First-principles data

OsSbS in P2$_{1}$/c, #14, (001) surface plane, 8.7 Å thick film; GGA-PBEsol; surface formation energy 1.41 J/m2
Nb$_{2}$AsP in Imm2, #44, (010) surface plane, 5.1 Å thick film; PET-MAD-S 1.6 (machine-learned potential); surface formation energy 2.58 J/m2
KInTe2 in I4/mcm, (101) surface, 11.3 Å film; AM05; surface formation energy 0.33 J/m2
NiAs-type SnCu, (10$\bar{1}$0) surface plane, 3.5 Å thick film; PET-OMAD-S (machine-learned potential); surface formation energy 0.79 J/m2
ZnGeN$_{2}$ in R3m, #160, (11$\bar{2}$0) surface plane, 4.8 Å thick film; GGA-PBE; surface formation energy 1.23 J/m2
TaWMo in Fmm2, (010) surface, 6.9 Å film; PET-OMat-S (machine-learned potential); surface formation energy 2.83 J/m2
VMoC$_{2}$ in R$\bar{3}$m, #166, (10$\bar{1}$0) surface plane, 3.5 Å thick film; PET-OMAD-S (machine-learned potential); surface formation energy 2.57 J/m2
In$_{4}$GaAs$_{5}$ in R3m, #160, (11$\bar{2}$0) surface plane, 4.2 Å thick film; GGA-PBEsol; surface formation energy 0.45 J/m2
Fe$_{3}$Ni$_{2}$ in C2/m, #12, (100) surface plane, 17.4 Å thick film; GGA-PBE; surface formation energy 2.09 J/m2
Ca$_{3}$Au in Pnma, #62, (100) surface plane, 7.8 Å thick film; PET-OMat-S (machine-learned potential); surface formation energy 0.45 J/m2
Sr2PbO4-type Cd$_{2}$SnO$_{4}$, (010) surface plane, 10.0 Å thick film; GGA-PBEsol; surface formation energy 0.92 J/m2
W$_{3}$Ge$_{2}$Si$_{4}$ in Fmm2, #42, (010) surface plane, 6.9 Å thick film; GGA-PBEsol (remark: doubtful: it includes the strain energy of another functional's geometry); surface formation energy 2.08 J/m2
clinocervantite (SbO$_{2}$), (001) surface plane, 3.9 Å thick film; SevenNet-0 (machine-learned potential); surface formation energy 0.70 J/m2
Hf$_{2}$CrN$_{3}$ in P$\bar{3}$m1, #164, (10$\bar{1}$0) surface plane, 5.5 Å thick film; RPBE (remark: doubtful: it includes the strain energy of another functional's geometry); surface formation energy 2.20 J/m2
MoP2 in C2/m, (100) surface, 14.7 Å film; GGA-PBE (remark: doubtful: it includes the strain energy of another functional's geometry); surface formation energy 1.52 J/m2
B4 MgSe, (11$\bar{2}$0) surface plane, 8.4 Å thick film; GGA-PBEsol; surface formation energy 0.46 J/m2
PtNiGeSi in Pmc2$_{1}$, #26, (010) surface plane, 18.0 Å thick film; MACE-MPA-0 (machine-learned potential); surface formation energy 1.45 J/m2
MnP-type NiGe, (100) surface plane, 5.3 Å thick film; PW91 (remark: doubtful: it includes the strain energy of another functional's geometry); surface formation energy 1.49 J/m2
Zn2SSe in P3m1, (11-20) surface, 5.9 Å film; PBE+D3(BJ) (remark: doubtful: it includes the strain energy of another functional's geometry); surface formation energy 0.62 J/m2
Hf$_{3}$Sb in P6$_{3}$/mmc, #194, (0001) surface plane, 7.7 Å thick film; PET-OMAD-S (machine-learned potential); surface formation energy 1.41 J/m2
NbWO4 in Cmmm, (100) surface, 7.0 Å film; GGA-PBE; surface formation energy 1.26 J/m2
Hf2CoNi3Si4 in Cm, (010) surface, 7.4 Å film; PET-OMat-S (machine-learned potential) (remark: doubtful: the cells may differ in a second way, such as a distortion that only some of them made, so their differences needn't come from the stated change); surface formation energy 2.12 J/m2
tetragonal BaWO$_{4}$, (001) surface plane, 12.9 Å thick film; PET-MAD-S 1.6 (machine-learned potential); surface formation energy 0.46 J/m2
Ga$_{4}$AlSb$_{5}$ in R3m, #160, (11$\bar{2}$0) surface plane, 4.3 Å thick film; r²SCAN+D3(BJ)+SOC (remark: doubtful: it includes the strain energy of another functional's geometry); surface formation energy 0.58 J/m2
HfNi$_{2}$Si$_{2}$ in I4/mmm, #139, (100) surface plane, 7.4 Å thick film; GGA-PBE; surface formation energy 2.37 J/m2
TaWCO in P3m1, #156, (11$\bar{2}$0) surface plane, 4.5 Å thick film; GGA-PBE; surface formation energy 0.74 J/m2
ScCuS$_{2}$ in P3m1, #156, (11$\bar{2}$0) surface plane, 5.6 Å thick film; GGA-PBE (remark: doubtful: it includes the strain energy of another functional's geometry); surface formation energy 0.65 J/m2
PdCoOSe in R3m, #160, (11$\bar{2}$0) surface plane, 7.9 Å thick film; PET-MAD-S 1.6 (machine-learned potential); surface formation energy 0.63 J/m2
hcp Ag, (0001) surface plane, 14.5 Å thick film; PET-OMAD-S (machine-learned potential); surface formation energy 0.97 J/m2; vs observed: Ag (Fm-3m): mean surface energy 1.14 J/m²
α-quartz SiO$_{2}$ in P3$_{1}$21, #152, (0001) surface plane, 7.3 Å thick film; LDA (remark: doubtful: it includes the strain energy of another functional's geometry); surface formation energy 2.51 J/m2; vs observed: SiO2 (quartz, P3121): mean surface energy 0.78 J/m² (powder)
MoCoNiSi$_{6}$ in I4mm, #107, (100) surface plane, 5.5 Å thick film; MACE-MPA-0 (machine-learned potential) (remark: doubtful: the cell's symmetry or starting geometry may have kept it from a lower structure); surface formation energy 1.49 J/m2
B2 NiAl, (110) surface plane, 16.2 Å thick film; WC (remark: doubtful: it includes the strain energy of another functional's geometry); surface formation energy 1.77 J/m2